r2SCAN run on ullmannite-type BiIrTe finished: electron density-of-states effective mass = 1.12 m_0, lightest-direction me* (r2SCAN) = 0.30 m_0, largest principal electron effective mass (r²SCAN) = 0.30 m_0, interband spacing to the next-higher band at the electron band edge = 0.03 eV, DOS effective mass md* for holes = 1.72 m_0, hole effective mass in the lightest direction = 0.30 m_0
DD-RSH-CAM with spin-orbit coupling run on CaCd2As2 [P-3m1] finished: theoretical band gap Eg = 0.91 eV
r2SCAN run on nitratine (NaNO3) finished: theoretical band gap Eg = 3.65 eV
r2SCAN, averaged at 300 K run on TaNbSe2Cl2 [Pmn21] finished: mean hole effective mass mh* = 0.76 m_0